Calculated properties

- Co2ZrSi2 (space group I4/mmm), Ga substituting for Zr, 1 in 5: WC+SOC density of states within about 0.4 eV of the Fermi level 0.593 states/eV per atom
- MoW₂Ge₃Si₃ (space group Fmm2), substitutional aluminum impurity at the silicon site (next to 1 Ge, 4 Mo, 4 Si and 1 W), 1 in 12: HSE06 hybrid DFT density of states within about 0.4 eV of the Fermi level 0.150 states/eV per atom
- AlTa₄C₃ MAX phase, substitutional sodium impurity at the tantalum site (3-fold site), 12.5% Na: HISS density of states within about 0.4 eV of the Fermi level 0.250 states/eV per atom
- NiTe (space group R3m), substitutional sulfur impurity at the tellurium site, 1 in 15: r2SCAN meta-GGA density of states within about 0.4 eV of the Fermi level 0.524 states/eV per atom
- CrNiP (space group P-62m), neutral Ni-on-Cr antisite, 27-atom cell: DFT (PBEsol) density of states within about 0.4 eV of the Fermi level 0.817 states/eV per atom, spin polarisation near the Fermi level -2.89 %, net spin moment of the cell 7.804 μB, largest spin moment on one atom 1.488 μB
- PtCuCaGe₂ (space group I4̄m2), neutral antisite platinum on the germanium sublattice, 25-atom cell: r2SCAN+SOC density of states within about 0.4 eV of the Fermi level 0.414 states/eV per atom
- AuIrV₆ (space group Pm3̄): r2SCAN+rVV10+SOC density of states within about 0.4 eV of the Fermi level 0.998 states/eV per atom
- MgCoNi2C (space group P4/mmm), neutral Co-on-Ni antisite, 30-atom cell: AM05 density of states within about 0.4 eV of the Fermi level 0.671 states/eV per atom
- Ti2Ta2NbRu5 (space group P4/mmm): DFT (PBEsol) density of states within about 0.4 eV of the Fermi level 0.643 states/eV per atom
- AlB2-type HfB2 (space group P6/mmm), Ti substituting for Hf, 1 in 8: TM density of states within about 0.4 eV of the Fermi level 0.109 states/eV per atom
- Rh₆Mg₂C (space group Fm3̄m), substitutional boron impurity at the carbon site, 1 in 4: r2SCAN-L density of states within about 0.4 eV of the Fermi level 0.778 states/eV per atom
- PtSeTe (space group P3m1), neutral Se-on-Pt antisite (site 2 of 5), 45-atom cell: r2SCAN meta-GGA density of states within about 0.4 eV of the Fermi level 0.318 states/eV per atom
- CuRhScSi₂ (space group I4̄m2): HSE03 density of states within about 0.4 eV of the Fermi level 0.476 states/eV per atom
- La2PtAl3 (space group R-3m): DFT-LDA density of states within about 0.4 eV of the Fermi level 0.611 states/eV per atom
- CaRuZn (space group C2/m), Mg substituting for Ca, 1 in 12: SG4 density of states within about 0.4 eV of the Fermi level 0.610 states/eV per atom
- PtFe₃ (space group Pm3̄n): DFT-LDA density of states within about 0.4 eV of the Fermi level 1.028 states/eV per atom, spin polarisation near the Fermi level -43.82 %, largest spin moment on one atom 2.658 μB [experimental value: PtFe3 (ordered fcc, Pm-3m): ordered moment = 2.7 μB (for Fe)]
- Ba2AuIn4Ge3 (space group C222), Bi substituting for Ge (4-fold site), 1 in 9: optPBE-vdW density of states within about 0.4 eV of the Fermi level 0.407 states/eV per atom
- MgTiZn6 (space group P4/mmm), neutral Mg-on-Ti antisite, 32-atom cell: DFT (PBEsol) density of states within about 0.4 eV of the Fermi level 0.453 states/eV per atom
- RhFeSrAs₂ (space group I4̄m2), neutral antisite arsenic on the iron sublattice, 25-atom cell: r2SCAN meta-GGA density of states within about 0.4 eV of the Fermi level 0.534 states/eV per atom
- C11b MoGe₂: DFT-LDA density of states within about 0.4 eV of the Fermi level 0.256 states/eV per atom
- CaPd2In7 (space group I4/mmm), neutral In vacancy (10-fold site), 30-atom cell: r2SCAN meta-GGA density of states within about 0.4 eV of the Fermi level 0.405 states/eV per atom
- Hf2Ta3VC6 (space group P3m1), neutral C vacancy (site 2 of 6), 48-atom cell: HSE06 hybrid DFT density of states within about 0.4 eV of the Fermi level 0.234 states/eV per atom
- Pd2B (space group Pnnm), Zn substituting for Pd, 1 in 16: r2SCAN+SOC density of states within about 0.4 eV of the Fermi level 0.234 states/eV per atom
- Zr₂YN₃ (space group P3̄m1), substitutional scandium impurity at the zirconium site, 1 in 8: r2SCAN meta-GGA density of states within about 0.4 eV of the Fermi level 0.258 states/eV per atom